DFT results

Task: estimate the a collision-limit estimate on r2SCAN-D4//PBE0-D3(BJ) result for the gas-phase reaction Y(nPr)3 → Y(nPr)2 + nPr (remark: not checked against measurements).
Answer: log10 of an upper bound on the high-pressure rate constant in s⁻¹ (200 °C) -7.3, log10 of an upper bound on the high-pressure rate constant in s⁻¹ (300 °C) -2.4 and log10 of an upper bound on the high-pressure rate constant in s⁻¹ (400 °C) 1.0

Task: estimate the ωB97M-V//ωB97X-D3(BJ) result for the gas-phase dissociation TiF4(PMe3) → TiF4 + PMe3 (remark: not checked against measurements).
Answer: bond dissociation energy at 0 K 0.64 eV

Q: What does rev-vdW-DF2 give for the loss of one H atom from adsorbed CHCHCHCH to the Ru(0001) surface, leaving CHCHCHC* and H*?
A: The C-H distance in the transition state (breaking bond) is 1.58 Å, the magnitude of the transition state's imaginary frequency (rigid slab) is 802 cm-1, the net Bader charge on the adsorbate in the transition state is -0.87 e and the zero-point correction to the forward barrier is -0.11 eV.

Q: What does r2SCAN+rVV10 give for a free-standing (101) slab of tetragonal (P42/nmc) Hf₀.₅Zr₀.₅O₂ with 5 cation layers (indexed with a = 3.6 Å, b = 3.6 Å, c = 5.2 Å, Hf and Zr on alternating planes, each surface with 1 added O in peroxide form per 45 Å²) (remark: not checked against measurements)?
A: The mean bond length of peroxide O bound to 2 cations (at the surface) is 2.25 Å and the mean Bader charge of peroxide O bound to 2 cations (at the surface) is -0.74 e.

Q: What does HSE06 give for the H interstitial at the a-SiO₂/a-InGaZnO₄ interface, structural model 2 (depth of 5.0 Å in amorphous InGaZnO₄ from interface 1, 1 O neighbor(s) in charge state +1, 2 In neighbor(s) in charge state -1) (remark: one site in one model)?
A: The net spin moment (charge state +1) is 0.00 μB, the length of the H atom's shortest bond, to O (charge state +1) is 0.972 Å and the intrinsic atomic orbital (IAO) charge of the H atom (charge state +1) is 0.38 e.

Task: estimate the r2SCAN ΔSCF on r2SCAN+rVV10 geometries result for a C atom (in C7H12NOZr; bonded to H, 2 C and Zr; one of 5 alike) of the adsorbed product of the step O-Zr(C5H5)(NMe2)2* + H2O → O-Zr(C5H5)(NMe2)(OH)* + HNMe2 (earlier: ZrCp(NMe2)3 binds at O-H and loses NMe2 as HNMe2) on α-cristobalite SiO₂ (101) with silanol number α_OH = 4.9 nm⁻² (single silanols) (coverage 0.61 × 10¹⁴ cm⁻²) (remark: not checked against measurements; the product may have lower forms).
Answer: core-level C 1s binding-energy shift (relative to C bonded to H, 2 C and Zr in gaseous ZrCp(NMe2)3) 0.38 eV, initial-state part of the C 1s shift (relative to C bonded to H, 2 C and Zr in gaseous ZrCp(NMe2)3) 0.86 eV and final-state (screening) part of the C 1s shift (relative to C bonded to H, 2 C and Zr in gaseous ZrCp(NMe2)3) -0.48 eV

Q: What does r2SCAN on r2SCAN+rVV10 geometries give for a surface Mo atom (bonded to 2 O and 10 Mo, and to Cl of the adsorbate; 1.1 Å below the adsorbate-free surface's top heavy atom; one of 2 alike) beside intact adsorbed MoCl5 on O-covered Mo(110) (0.50 ML, threefold sites, 2×1) (coverage 0.89 × 10¹⁴ cm⁻²) (remark: partly dissociated, with a bond stretched by over 18%; at best metastable, as a reacted form is lower)?
A: The Bader charge of Mo (ground state) is 0.68 e and the Bader charge of Mo (with the core hole, counting its charge) is 0.22 e.

Task: estimate the transition-state theory on r2SCAN-D4//PBE0-D3(BJ) result for the gas-phase reaction WOCl4 + SiH4 → W(O)HCl3 + SiH3Cl (remark: not checked against measurements).
Answer: log10 of the rate per molecule in s⁻¹ under 100 Pa of the co-reactant (200 °C) -6.3, log10 of the rate per molecule in s⁻¹ under 100 Pa of the co-reactant (300 °C) -4.7 and log10 of the rate per molecule in s⁻¹ under 100 Pa of the co-reactant (400 °C) -3.5

Task: estimate the r2SCAN+rVV10 result for the removal of one surface atom as SiCl2(g) on Cl-terminated Si(111) (one Cl per top Si atom) with 1.7 Cl per nm² additionally adsorbed (1.15 nm² supercell) (remark: not checked against measurements; a rebuilt layer, which a real surface needn't reach; an upper bound).
Answer: removal energy (at the easiest site found, with any ligands taken from the surface) 1.87 eV

Q: What does LAK on r2SCAN geometries give for a Zn atom (bonded to 4 O; 3.73 Å from the defect) at an O vacancy (charge 0; the missing O was bonded to 1 In, 1 Ga and 2 Zn; nearest metals Ga at 1.5 Å, In at 1.9 Å, Zn at 2.4 Å, Zn at 2.5 Å and Zn at 3.6 Å) in a-InGaZnO₄ at a low density of 5.24 g/cm³ (remark: such values missed their lab check; a learned potential made the glass)?
A: The quadrupole coupling C_Q of ⁶⁷Zn is -24.6 MHz.

Task: estimate the r²SCAN result for substitutional Cu on the Ni site in amorphous Zr₆₁Ni₃₉ (averaged over the different sites) (remark: a learned potential made the glass).
Answer: Bader charge of Cu -1.08 e, Bader volume of Cu 18.0 Å³, magnetic moment of Cu 0.0 μB and distance from Cu to its nearest atom 2.50 Å

Task: estimate the PBEsol on rescaled r2SCAN geometries (VASP) result for arsenic occupying the carbon site at a triple Shockley fault with (5,3) stacking on the (0001) plane of SiC in P6₃mc (4H polytype, Zhdanov notation read towards the Si face, charge state +1, referenced to its bulk cubic site on the lower-energy side of the polar fault) (remark: not checked against measurements; uncertain by about 0.01 eV from the potential step across the fault).
Answer: site energy (0.9 Å from the fault's middle towards the cation face, in cubic stacking) 0.236 eV, site energy (1.6 Å from the fault's middle towards the anion face, in cubic stacking) 0.179 eV and site energy (4.1 Å from the fault's middle towards the anion face, in cubic stacking) 0.115 eV

Task: estimate the LDA result for AlN (wurtzite), Gd content 8.33% of cation sites ((0001) thin film, in-plane biaxial strain +2%, one Al₄₄Gd₄N₄₈ quasirandom supercell, homogeneous ferroelectric switching along the path through the planar h-BN-like configuration).
Answer: spontaneous polarization (half the charge switched along c) 117.6 μC/cm²

Q: What does r²SCAN give for C on Al's site next to C on O's site in α-Al2O3 in R-3c (charge +3, C1 symmetry, local vibrational mode: the 2nd highest of 4, mainly a stretch of O-C) (remark: its lab check passed, but had no case like this; the structure may be metastable in r2SCAN)?
A: The isotope shift of the harmonic wavenumber (¹³C in place of ¹²C at both of the defect's C) is -30.9 cm-1 and the isotope shift of the harmonic wavenumber (¹⁸O in place of ¹⁶O at an O 1.38 Å from the defect's C) is -8.7 cm-1.

Task: estimate the transition-state theory on rev-vdW-DF2//r2SCAN+rVV10 result for the reaction Hf(NMe2)4 → C8H23HfN4* + H* (by C-H scission; Hf(NMe2)4 = tetrakis(dimethylamido)hafnium) at a full inhibitor layer of iodoethane (bound by EtI → C2H5* + I*; 2.7 per nm²) on clean Cu(111) (in-plane cell area 1.48 nm², pressure of the gas 10 Pa) (remark: not checked against measurements; a product has no bond to the surface, and might desorb; the inhibitors move aside, over an unknown barrier; with estimated vibrations).
Answer: log10 of the reverse rate constant in s⁻¹ (250 °C) 11.7

Task: estimate the ωB97M-V/SMD//B3LYP-D4 with no outer waters result for the reaction [MoO₂(C₂H₃O₂)(OH)(H₂O)₂] + C₂H₄O₂ ⇌ [MoO₂(C₂H₃O₂)(C₂H₄O₂)(OH)(H₂O)] + H₂O in aqueous solution (ligand, in any protonation state: acetate) (remark: not checked against measurements, and ωB97M-V/SMD's mean absolute error on binding constants is 8.1 log units).
Answer: log10 of the equilibrium constant at 25 °C -1.1 and standard Gibbs energy of reaction at 25 °C 6.5 kJ/mol